Q: What does PBEsol give for Mg15Hf48GeN16 [Fmm2]?
A: The net spin moment is 0.00 μB per atom.

Q: What does r2SCAN give for Fe₆ScGe₆ [P6/mmm]?
A: The net spin moment is 0.00 μB per atom.

Q: What does r2SCAN+rVV10 give for CsPt2Se3 [R-3m]?
A: The net spin moment is 0.00 μB per atom.

Task: estimate the r2SCAN result for Al₃Nb₄C₆ [P6₃/mmc].
Answer: net spin moment 0.00 μB per atom

Task: estimate the r2SCAN result for UMg2Rh5 [I4/mmm].
Answer: net spin moment 0.03 μB per atom

Q: What does r2SCAN give for PuNi3-type Ni₃Y?
A: The net spin moment is 0.17 μB per atom.
Experiment gives Ni3Y (R-3m) a saturation moment per atom of 0.04 μB.

Q: What does PBEsol give for ZrTi5C3 [C2/m]?
A: The net spin moment is 0.00 μB per atom.

Task: estimate the HSE06 result for Al₃AgAs₂Te₂ [P4̄m2].
Answer: net spin moment 0.00 μB per atom

Task: estimate the r2SCAN+rVV10 result for HgSrNa [I4/mmm].
Answer: net spin moment 0.00 μB per atom

Q: What does r2SCAN+rVV10 give for CdIn2Ga2P4Se [R3m]?
A: The net spin moment is 0.00 μB per atom.

Q: What does r2SCAN+rVV10 give for Rb3K3Se2S4 [P-62m]?
A: The net spin moment is 0.00 μB per atom.

Task: estimate the r2SCAN result for 6H-perovskite Ru₂MgBa₃O₉.
Answer: net spin moment 0.00 μB per atom

Task: estimate the r2SCAN+rVV10 result for TiHg₁₂Mg₃S₁₆ [I4̄3m] (remark: the magnetic order is undecided).
Answer: net spin moment 0.05 μB per atom

Q: What does r2SCAN give for IrNiTi [P6₃/mmc]?
A: The net spin moment is 0.00 μB per atom.

Task: estimate the HSE06 result for Y₄Ba₃O₉ [R3].
Answer: net spin moment 0.00 μB per atom

Task: estimate the HSE06 result for scheelite HfGeO₄.
Answer: net spin moment 0.00 μB per atom

Q: What does r2SCAN give for TlPdBa [Pbcm]?
A: The net spin moment is 0.00 μB per atom.

Q: What does PBEsol give for Al₄Fe₃Mn [Im3̄m] (remark: the magnetic order is undecided)?
A: The net spin moment is 0.00 μB per atom.

Task: estimate the r2SCAN+rVV10 result for Pd₈AgSe₁₅ [R3].
Answer: net spin moment 0.00 μB per atom

Q: What does HSE06 give for wurtzite-derived Zn₂SbN₃ [Cmc2₁]?
A: The net spin moment is 0.00 μB per atom.

Task: estimate the r2SCAN result for Al₄MnGd₂Si₂ [I4/mmm] (remark: the magnetic order is undecided).
Answer: net spin moment 1.40 μB per atom

Task: estimate the r2SCANh result for RaSr7Cu16Si8Se32 [I222].
Answer: net spin moment 0.00 μB per atom

Q: What does r2SCAN give for Ti₃Zr₁₂PdPb₁₆O₄₈ [P1]?
A: The net spin moment is 0.00 μB per atom.

Q: What does r2SCAN+rVV10 give for CaSb2O6 [P42/mnm]?
A: The net spin moment is 0.00 μB per atom.

Q: What does r2SCAN+rVV10 give for Rh₃Se₈ [R3̄]?
A: The net spin moment is 0.00 μB per atom.

Task: estimate the r2SCAN+rVV10 result for InAs [P4/nmm].
Answer: net spin moment 0.00 μB per atom

Task: estimate the r2SCAN result for PtTiSi [Pnma].
Answer: net spin moment 0.00 μB per atom

Task: estimate the HSE06+D3 result for LaLi₃As₂ [P3̄m1].
Answer: net spin moment 0.00 μB per atom

Task: estimate the PBEsol result for Pd₂Ca₃ [R3̄].
Answer: net spin moment 0.00 μB per atom

Q: What does r2SCAN+U give for V(SO4)2 [P1] (remark: the magnetic order is undecided)?
A: The net spin moment is 0.09 μB per atom.

Task: estimate the r2SCAN result for SnZr₃O₈ [I4̄2m].
Answer: net spin moment 0.00 μB per atom

Q: What does r2SCAN+D4 give for BiAsSe₃ [R3m]?
A: The net spin moment is 0.00 μB per atom.